compound	space group	case	method	remark	result	measured
hexagonal close-packed Ag (10-10)	-	film thickness 9.9 Å	revPBE	doubtful	density of states within about 0.2 eV of the Fermi level 0.245 states/eV per atom	-
AlIn2P2As	Imm2, orthorhombic	neutral point defect V_{As}, 30-atom supercell, referenced to the pure elements	PBE	-	formation energy 3.26 eV	-
NbTaHfN3	P21/m, monoclinic	neutral point defect V_{Nb}, 24-site supercell	PBEsol	-	density of states within about 0.4 eV of the Fermi level 0.280 states/eV per atom	-
InAlN2	Pmc21	-	LDA	-	mean electron effective mass 0.19 m_e	-
rutile SnO2	P42/mnm	(100) surface, 11.9 Å film	HSE06@PBE	-	calculated smallest direct gap 3.054 eV	bulk SnO2 (tetragonal, P42/mnm): band gap = 3.6 eV
SrCuSb	P63/mmc	(11-20) surface, 6.7 Å film	WC	-	electron affinity 3.31 eV	-
4H-ZnS (11-20)	-	film thickness 9.6 Å	HSE06@PBE	-	calculated band gap 3.59 eV	bulk ZnS (4H, P63mc): band gap = 3.85 eV
WRu3O8	Pmmm	neutral Ru vacancy (site 1 of 3), 24-atom cell, from the pure elements	r²SCAN	-	formation energy 3.53 eV	-
Cs2FeCdC6N6	Fm-3m	neutral Cs vacancy, 32-atom cell	PBE	-	mean outward shift of the defect site's first shell of neighbours 0.042 Å; largest shift of a host atom 0.105 Å	-
PbSb2O6-type CaSb2O6	-	-	r²SCAN	-	calculated smallest direct gap 4.012 eV	-
ordered Na0.5Li0.5Ta0.5Nb0.5O3	Cm, monoclinic	-	PBE	-	energy of mixing from Li2TaNbO6 and Na2TaNbO6 in the Amm2 structure 1.704 meV/atom	-
In3PAs2 (100)	Imm2, orthorhombic	film thickness 8.5 Å	HSE06	-	ionization energy 5.40 eV	-